Formula & Space group & Functional & Remark & Result \\
\hline
ordered Sr$_{0.5}$Ca$_{0.5}$F$_2$ & R-3m & HSE06 hybrid DFT & - & computed band gap 9.03 eV \\
ordered K$_{0.5}$Na$_{0.5}$CuO$_2$ & P2$_1$/m & r²SCAN+rVV10 & - & bulk modulus 47 GPa \\
Na$_3$CuSeCl$_2$ & P6$_3$/mmc & r²SCAN+rVV10 & - & density 3.19 g/cm³; energy above competing phases 23 meV/atom; cohesive energy 3.36 eV/atom \\
Na$_2$CuSb & Cmcm & HSE06 hybrid DFT & - & computed least direct gap 1.26 eV \\
Ca$_2$VReO$_6$ & P2$_1$/c & r2SCAN meta-GGA & the magnetic order is undecided & largest atomic moment 1.01 μB; magnetisation 0.00 T; size of the spin polarisation at Fermi level 0.0 % \\
Mg$_2$Ge$_3$O$_6$(OH)$_4$ & P1 & PBEsol, quasi-harmonic to first order & - & mean linear thermal expansion at 300 K by PBEsol 8.6 10⁻⁶/K; mean linear thermal expansion from 300 to 1000 K by PBEsol 10.8 10⁻⁶/K; mean Grüneisen parameter at 300 K by PBEsol 1.23 \\
ScNiSi2 & Cmcm & r2SCAN meta-GGA & - & shear modulus 64.5 GPa; Young's modulus 168 GPa \\
MgIrPdGa & F-43m & r2SCAN meta-GGA & - & shear modulus 33 GPa; Young's modulus 92 GPa \\
LuCo$_5$ & P6/mmm & r2SCAN meta-GGA & - & volume 13.4 Å³/atom \\
MnCr$_5$S$_8$ & I-4m2 & r2SCAN meta-GGA & the magnetic order is undecided & largest atomic moment 4.08 μB; magnetisation 0.50 T; lead of parallel spins over the best other order 0.0 meV per magnetic atom \\
U$_2$V & P6/mmm & GGA-PBE & - & net magnetic moment 0.00 μB/atom \\
SrSiF$_6$ & Fm-3m & G₀W₀@r²SCAN & - & computed excess of the least direct gap over the band gap by G0W0, before the exciton 0.00 eV \\